substitutional Ta on the Al site at the NiAl(110)/Ru(0001) coincidence interface, interfacial solute density of one atom per 0.93 nm², 8:15 surface cells in coincidence at 30°, ruthenium layer strained by -0.2% and -2.2% by DFT (r2SCAN) (remark: not checked against measurements; an idealized interface, with no sites tried inside the Ru; the conductor would break within itself first) => free-surface segregation energy from a substitutional site in bulk NiAl (negative if bound) (solute on the Ru fracture surface) 1.77 eV